Simulation summary

We ran SevenNet-0+D3(BJ) (machine-learned potential) on YSc₃O₆ (R3, rhombohedral) (uniaxial [0001] strain of +1.6%) and found that its strain energy per atom is 1.473 meV atom⁻¹ and its σ_uniaxial (tensile > 0) is 2.273 GPa.
We ran MEAM (force field) on CrFe₄ (C2/m, monoclinic) (under uniaxial strain of +3.6% in the [001] direction, other dimensions fixed) and found that its strain energy per atom is 14.26 meV atom⁻¹ and its σ_uniaxial (tensile > 0) is 10.18 GPa.
When ordered Cd₀.₅Zn₀.₅S (P4̄m2, tetragonal) (-1% (110) biaxial strain) is calculated with SevenNet-l3i5 (machine-learned potential), the strain energy per atom is 0.851 meV atom⁻¹ and the average in-plane stress (tensile positive) is -0.596 GPa.
When In₃P₂As (Pmm2, orthorhombic) (+2% (001) biaxial strain) is calculated with r2SCAN, the strain energy per atom is 5.646 meV atom⁻¹ and the average in-plane stress (tensile positive) is 1.673 GPa.
When pyrochlore lanthanum dititanate (Fd3̄m, cubic) (+1% (001) biaxial strain) is calculated with MACE-MPA-0 (machine-learned potential), the strain energy per atom is 2.416 meV atom⁻¹ and the average in-plane stress (tensile positive) is 2.928 GPa.
When 4H-zinc sulfide (+1.5% (0001) biaxial strain, out-of-plane dimension fixed) is calculated with PET-OMat-S+D3(BJ) (machine-learned potential), the strain energy per atom is 4.708 meV atom⁻¹ and the average in-plane stress (tensile positive) is 2.537 GPa.
When anti-K2NiF4-type Ca₄Bi₂O (uniaxial [001] strain of +1.5%) is calculated with PBEsol, the strain energy per atom is 1.187 meV atom⁻¹ and the σ_uniaxial (tensile > 0) is 1.068 GPa.
When BaSnS2 (P21/c) (+1% uniaxial strain along [010]) is calculated with MACE-MPA-0 (machine-learned potential), the strain energy per atom is 0.304 meV atom⁻¹ and the σ_uniaxial (tensile > 0) is 0.317 GPa.
We ran GFN1-xTB (tight binding) on MoSeS (P-3m1) (-1.5% uniaxial strain along [11-20]) (remark: doubtful: it relaxed to a cell whose proportions differ from the given one's by over 8%) and found that its strain energy per atom is 1.770 meV atom⁻¹ and its σ_uniaxial (tensile > 0) is -2.020 GPa.
We ran MEAM (force field) on silicon carbide (R3̄m, rhombohedral) (uniaxial [112̄0] strain of +1.6%) and found that its strain energy per atom is 2.922 meV atom⁻¹ and its σ_uniaxial (tensile > 0) is 5.900 GPa.
We ran SCAN on ZB indium phosphide (-1% (001) biaxial strain) and found that its strain energy per atom is 1.875 meV atom⁻¹ and its average in-plane stress (tensile positive) is -1.011 GPa.
We ran PBEsol on Sn₂GePb (P3m1, trigonal) (uniaxial [0001] strain of -1%) (remark: doubtful) and found that its strain energy per atom is 0.874 meV atom⁻¹.
We ran r2SCAN on CsCl-type LuIr (+1% (001) biaxial strain) and found that its strain energy per atom is 3.071 meV atom⁻¹ and its average in-plane stress (tensile positive) is 2.893 GPa.
When bromellite (beryllium oxide) (-1% (0001) biaxial strain) is calculated with PBEsol, the strain energy per atom is 2.483 meV atom⁻¹ and the average in-plane stress (tensile positive) is -5.496 GPa.
When W2SSe3 (P-6m2) (-1% uniaxial strain along [11-20]) is calculated with PBE+D3(BJ), the strain energy per atom is 1.215 meV atom⁻¹ and the σ_uniaxial (tensile > 0) is -2.055 GPa.
We ran PBE on theta-alumina (+3% (001) biaxial strain) and found that its strain energy per atom is 20.70 meV atom⁻¹ and its average in-plane stress (tensile positive) is 11.15 GPa.
When ordered Sn₀.₂₅Si₀.₇₅O₂ (C2, monoclinic) (+1.5% (001) biaxial strain) is calculated with PBEsol, the strain energy per atom is 0.253 meV atom⁻¹ and the average in-plane stress (tensile positive) is 0.443 GPa.
We ran PET-OMat-S (machine-learned potential) on KZn₂BO₃Cl₂ (R32, rhombohedral) (+0.8% (0001) biaxial strain) and found that its strain energy per atom is 0.829 meV atom⁻¹ and its average in-plane stress (tensile positive) is 0.776 GPa.
We ran PET-OMat-S (machine-learned potential) on ScNbSn₄ (F222, orthorhombic) (+3% (010) biaxial strain) and found that its strain energy per atom is 21.78 meV atom⁻¹ and its average in-plane stress (tensile positive) is 4.838 GPa.
We ran PET-OMAD-S (machine-learned potential) on copper indium telluride (R3m, rhombohedral) (+0.8% (0001) biaxial strain) and found that its strain energy per atom is 1.129 meV atom⁻¹ and its average in-plane stress (tensile positive) is 0.751 GPa.
When TiSnS₄ (P3m1, trigonal) (uniaxial [112̄0] strain of -0.75%) is calculated with SevenNet-0+D3(BJ) (machine-learned potential), the strain energy per atom is 0.363 meV atom⁻¹ and the σ_uniaxial (tensile > 0) is -0.763 GPa.
We ran r2SCAN on PbCdSeTe (R3m, rhombohedral) (under uniaxial strain of +1.6% in the [0001] direction, other dimensions fixed) and found that its strain energy per atom is 1.619 meV atom⁻¹ and its σ_uniaxial (tensile > 0) is 1.087 GPa.
When Chevrel-phase Mo₆PbS₈ (-3% (0001) biaxial strain) is calculated with PBEsol, the strain energy per atom is 15.87 meV atom⁻¹ and the average in-plane stress (tensile positive) is -4.756 GPa.
When w-BN (P63mc) (+1.5% biaxial strain in the (10-10) plane, other dimensions held) is calculated with PET-OMat-S (machine-learned potential), the strain energy per atom is 7.975 meV atom⁻¹ and the average in-plane stress (tensile positive) is 13.83 GPa.
When ordered Ba₀.₅Sr₀.₅ZrO₃ (Pmm2, orthorhombic) (-0.75% (001) biaxial strain) is calculated with MACE-MPA-0 (machine-learned potential), the strain energy per atom is 1.635 meV atom⁻¹ and the average in-plane stress (tensile positive) is -2.305 GPa.
We ran SevenNet-l3i5 (machine-learned potential) on tetrataenite (NiFe) (+1% (001) biaxial strain) and found that its strain energy per atom is 1.334 meV atom⁻¹ and its average in-plane stress (tensile positive) is 1.829 GPa.
When ordered Si₀.₅Ge₀.₅O₂ (I4₁md, tetragonal) (uniaxial [001] strain of -1%) is calculated with PET-MAD-S 1.6 (machine-learned potential), the strain energy per atom is 1.438 meV atom⁻¹ and the σ_uniaxial (tensile > 0) is -5.459 GPa.
We ran r2SCAN on YInF6 (P4/mmm) (+1.5% biaxial strain in the (110) plane, other dimensions held) and found that its strain energy per atom is 5.183 meV atom⁻¹ and its average in-plane stress (tensile positive) is 2.732 GPa.
When rutile tin dioxide (P4₂/mnm, tetragonal) (-1% (001) biaxial strain) is calculated with PBE+D3, the strain energy per atom is 2.109 meV atom⁻¹ and the average in-plane stress (tensile positive) is -2.695 GPa.
When cuprite (cuprous oxide) (under uniaxial strain of +1.5% in the [001] direction, other dimensions fixed) is calculated with rigid-ion Morse (force field), the strain energy per atom is 0.946 meV atom⁻¹ and the σ_uniaxial (tensile > 0) is 1.541 GPa.
When TaW₃Mo₃ (Cm, monoclinic) (+1% (001) biaxial strain) is calculated with EAM (force field), the strain energy per atom is 4.726 meV atom⁻¹ and the average in-plane stress (tensile positive) is 4.670 GPa.
We ran PET-OMat-S (machine-learned potential) on tungsten diarsenide (C2/m, monoclinic) (uniaxial [100] strain of +1.5%) and found that its strain energy per atom is 2.246 meV atom⁻¹ and its σ_uniaxial (tensile > 0) is 2.757 GPa.